DFT results

r²SCAN gives a Ga atom (bonded to 5 O; 3.08 Å from the defect) at interstitial H (charge -1; as H on metal; nearest metals Ga at 1.5 Å, Ga at 3.0 Å, Ga at 3.1 Å, Ga at 3.1 Å and Ga at 3.2 Å) in am-Ga2O3 (remark: not checked against measurements; a learned potential made the glass; usually not the lowest form at this charge; without the cell's charged background, about 0.2 eV higher per unit of positive charge; with the core hole its sign may differ) a ΔE_B(Ga 1s, initial state) with respect to the pristine-film Ga average of -0.19 eV and a Ga 1s binding energy shift in the initial-state approximation, relative to the same atom without the defect of -0.16 eV.
r²SCAN predicts that a Ga atom (bonded to 4 O; 3.19 Å from the defect) at interstitial H (charge -1; as H on metal; nearest metals Zn at 1.6 Å, Ga at 1.8 Å, In at 3.1 Å, Ga at 3.2 Å and Ga at 3.2 Å) in amorphous In-Ga-Zn oxide (In:Ga:Zn = 1:2:1) (remark: not checked against measurements; a learned potential made the glass; usually not the lowest form at this charge; without the cell's charged background, about 0.2 eV higher per unit of positive charge; with the core hole its sign may differ) has a ΔE_B(Ga 1s, initial state) with respect to the pristine-film Ga average of 0.12 eV and a Ga 1s binding energy shift in the initial-state approximation, relative to the same atom without the defect of 0.00 eV.
r²SCAN gives a Ga atom (bonded to 4 O; 2.92 Å from the defect) at interstitial H (charge +1; as a hydroxyl; nearest metals In at 2.8 Å, In at 2.8 Å, Ga at 2.8 Å, In at 2.9 Å and Ga at 2.9 Å) in low-density amorphous InGaZnO4 (4.75 g/cm³) (remark: not checked against measurements; a learned potential made the glass; without the cell's charged background, about 0.2 eV higher per unit of positive charge; with the core hole its sign may differ) a ΔE_B(Ga 1s, initial state) with respect to the pristine-film Ga average of 0.33 eV and a Ga 1s binding energy shift in the initial-state approximation, relative to the same atom without the defect of 0.20 eV.
r²SCAN predicts that a Ga atom (neighbours O at 1.81, 1.83 and 1.85 Å; H at 1.64 Å; nearest metal Ga at 2.99 Å; 1.63 Å from the defect) at an O vacancy holding one H (charge +1; as H on metal; the missing O was bonded to 2 In and 1 Ga; nearest metals Ga at 1.6 Å, In at 2.1 Å, In at 2.9 Å, In at 3.1 Å and Ga at 3.2 Å) in a-In–Ga–Zn–O with cation ratio In:Ga:Zn = 4:2:3 (remark: not checked against measurements; a learned potential made the glass; without the cell's charged background, about 0.2 eV higher per unit of positive charge; with the core hole its sign may differ) has a ΔE_B(Ga 1s, initial state) with respect to the pristine-film Ga average of 0.36 eV and a Ga 1s binding energy shift in the initial-state approximation, relative to the same atom without the defect of 0.36 eV.
r²SCAN gives a Ga atom (bonded to 5 O; 3.85 Å from the defect) at interstitial H (charge +1; as a hydroxyl; nearest metals Ga at 2.4 Å, Ga at 2.6 Å, Ga at 2.6 Å, Ga at 2.8 Å and Ga at 3.4 Å) in amorphous oxide of Ga and Zn in the atomic ratio 5:1 (remark: not checked against measurements; a learned potential made the glass; includes a lasting rearrangement of the glass; without the cell's charged background, about 0.2 eV higher per unit of positive charge; with the core hole its sign may differ) a ΔE_B(Ga 1s, initial state) with respect to the pristine-film Ga average of 0.08 eV and a Ga 1s binding energy shift in the initial-state approximation, relative to the same atom without the defect of 0.07 eV.
r²SCAN gives a Ga atom (bonded to 4 O; 3.80 Å from the defect) at an O vacancy (charge +2; the missing O was bonded to 1 In and 2 Ga; nearest metals Ga at 2.0 Å, In at 2.4 Å, Ga at 2.5 Å, Ga at 3.4 Å and Ga at 3.7 Å) in amorphous oxide of In and Ga in the atomic ratio 1:5 (remark: not checked against measurements; a learned potential made the glass; the structure isn't a minimum in HSE06; includes a lasting rearrangement of the glass; without the cell's charged background, about 0.2 eV higher per unit of positive charge; with the core hole its sign may differ) a ΔE_B(Ga 1s, initial state) with respect to the pristine-film Ga average of 0.54 eV and a Ga 1s binding energy shift in the initial-state approximation, relative to the same atom without the defect of 0.32 eV.
r²SCAN predicts that a Ga atom (bonded to 5 O; 3.04 Å from the defect) at an O vacancy holding two H (charge 0; as two H on metals; the missing O was bonded to 1 In and 2 Ga; nearest metals Ga at 2.1 Å, Ga at 2.4 Å, In at 2.5 Å, Ga at 2.9 Å and Ga at 3.3 Å) in amorphous In-Ga-Zn oxide (In:Ga:Zn = 1:4:1) (remark: not checked against measurements; a learned potential made the glass; with the core hole its sign may differ) has a ΔE_B(Ga 1s, initial state) with respect to the pristine-film Ga average of -0.34 eV and a Ga 1s binding energy shift in the initial-state approximation, relative to the same atom without the defect of 0.08 eV.
r²SCAN gives a Ga atom (bonded to 4 O; 3.87 Å from the defect) at interstitial H (charge -1; as H on metal; nearest metals In at 1.7 Å, In at 3.1 Å, In at 3.2 Å, Ga at 3.4 Å and Ga at 3.5 Å) in a-In–Ga–Zn–O with cation ratio In:Ga:Zn = 2:2:1 (remark: not checked against measurements; a learned potential made the glass; usually not the lowest form at this charge; includes a lasting rearrangement of the glass; without the cell's charged background, about 0.2 eV higher per unit of positive charge; with the core hole its sign may differ) a ΔE_B(Ga 1s, initial state) with respect to the pristine-film Ga average of 0.03 eV and a Ga 1s binding energy shift in the initial-state approximation, relative to the same atom without the defect of 0.02 eV.
r²SCAN gives a Ga atom (bonded to 4 O; 3.99 Å from the defect) at interstitial H (charge +1; as a hydroxyl; nearest metals Ga at 2.4 Å, In at 2.6 Å, Ga at 2.9 Å, In at 3.0 Å and In at 3.2 Å) in amorphous oxide of In and Ga in the atomic ratio 1:1 (remark: not checked against measurements; a learned potential made the glass; without the cell's charged background, about 0.2 eV higher per unit of positive charge; with the core hole its sign may differ) a ΔE_B(Ga 1s, initial state) with respect to the pristine-film Ga average of 0.07 eV and a Ga 1s binding energy shift in the initial-state approximation, relative to the same atom without the defect of 0.00 eV.
r²SCAN gives a Ga atom (bonded to 4 O; 2.24 Å from the defect) at interstitial H (charge -1; as H on metal; nearest metals Zn at 1.6 Å, Ga at 2.2 Å, Ga at 2.4 Å, Ga at 2.9 Å and Ga at 3.0 Å) in amorphous oxide of Ga and Zn in the atomic ratio 1:1 (remark: not checked against measurements; a learned potential made the glass; usually not the lowest form at this charge; without the cell's charged background, about 0.2 eV higher per unit of positive charge; with the core hole its sign may differ) a ΔE_B(Ga 1s, initial state) with respect to the pristine-film Ga average of 0.03 eV and a Ga 1s binding energy shift in the initial-state approximation, relative to the same atom without the defect of -0.04 eV.
r²SCAN predicts that a Ga atom (bonded to 4 O; 3.23 Å from the defect) at interstitial H (charge +1; as a hydroxyl; nearest metals Zn at 2.5 Å, Zn at 2.5 Å, Zn at 2.6 Å, Zn at 2.7 Å and Ga at 3.2 Å) in amorphous In-Ga-Zn oxide (In:Ga:Zn = 1:1:4) (remark: not checked against measurements; a learned potential made the glass; without the cell's charged background, about 0.2 eV higher per unit of positive charge; with the core hole its sign may differ) has a ΔE_B(Ga 1s, initial state) with respect to the pristine-film Ga average of 0.19 eV and a Ga 1s binding energy shift in the initial-state approximation, relative to the same atom without the defect of 0.12 eV.
r²SCAN predicts that a Ga atom (bonded to 6 O; 3.67 Å from the defect) at an O vacancy holding one H (charge -1; as H on metal; the missing O was bonded to 1 In, 1 Ga and 2 Zn; nearest metals Zn at 1.9 Å, Zn at 1.9 Å, In at 2.5 Å, Ga at 2.9 Å and In at 3.4 Å) in a-In–Ga–Zn–O with cation ratio In:Ga:Zn = 1:1:2 (remark: not checked against measurements; a learned potential made the glass; it may ionize in a larger cell; metals trap two of the electrons, and in HSE06 such forms are almost never as stable as charge +1; includes a lasting rearrangement of the glass; without the cell's charged background, about 0.2 eV higher per unit of positive charge; with the core hole its sign may differ) has a ΔE_B(Ga 1s, initial state) with respect to the pristine-film Ga average of -0.26 eV and a Ga 1s binding energy shift in the initial-state approximation, relative to the same atom without the defect of 0.49 eV.
r²SCAN gives a Ga atom (bonded to 4 O; 3.87 Å from the defect) at an O vacancy (charge 0; the missing O was bonded to 1 In, 1 Ga and 1 Zn; nearest metals Zn at 1.7 Å, In at 2.0 Å, Ga at 2.6 Å, Zn at 3.2 Å and Ga at 3.6 Å) in a-In–Ga–Zn–O with cation ratio In:Ga:Zn = 1:3:2 (remark: not checked against measurements; a learned potential made the glass; with the core hole its sign may differ) a ΔE_B(Ga 1s, initial state) with respect to the pristine-film Ga average of -0.18 eV and a Ga 1s binding energy shift in the initial-state approximation, relative to the same atom without the defect of -0.03 eV.
r²SCAN gives a Ga atom (bonded to 4 O; 3.93 Å from the defect) at interstitial H (charge -1; as a hydroxyl; nearest metals Zn at 2.3 Å, Zn at 2.6 Å, Zn at 2.6 Å, In at 2.7 Å and Ga at 3.0 Å) in amorphous In-Ga-Zn oxide (In:Ga:Zn = 5:1:3) (remark: not checked against measurements; a learned potential made the glass; it may ionize in a larger cell; metals trap two of the electrons, and in HSE06 such forms are almost never as stable as charge +1; without the cell's charged background, about 0.2 eV higher per unit of positive charge; with the core hole its sign may differ) a ΔE_B(Ga 1s, initial state) with respect to the pristine-film Ga average of 0.24 eV and a Ga 1s binding energy shift in the initial-state approximation, relative to the same atom without the defect of -0.13 eV.
r²SCAN predicts that a Ga atom (bonded to 5 O; 2.57 Å from the defect) at interstitial H (charge -1; as H on metal; nearest metals In at 1.9 Å, In at 1.9 Å, Ga at 2.5 Å, Ga at 2.6 Å and In at 3.2 Å) in amorphous oxide of In and Ga in the atomic ratio 2:1 (remark: not checked against measurements; a learned potential made the glass; usually not the lowest form at this charge; includes a lasting rearrangement of the glass; without the cell's charged background, about 0.2 eV higher per unit of positive charge; with the core hole its sign may differ) has a ΔE_B(Ga 1s, initial state) with respect to the pristine-film Ga average of -0.29 eV and a Ga 1s binding energy shift in the initial-state approximation, relative to the same atom without the defect of -0.21 eV.
r²SCAN predicts that a Ga atom (bonded to 4 O; 3.02 Å from the defect) at an O vacancy (charge +2; the missing O was bonded to 2 In and 1 Ga; nearest metals In at 2.0 Å, In at 2.4 Å, Ga at 2.6 Å, Ga at 3.0 Å and Ga at 3.4 Å) in a-In–Ga–Zn–O with cation ratio In:Ga:Zn = 3:2:1 (remark: not checked against measurements; a learned potential made the glass; without the cell's charged background, about 0.2 eV higher per unit of positive charge; with the core hole its sign may differ) has a ΔE_B(Ga 1s, initial state) with respect to the pristine-film Ga average of -0.12 eV and a Ga 1s binding energy shift in the initial-state approximation, relative to the same atom without the defect of -0.09 eV.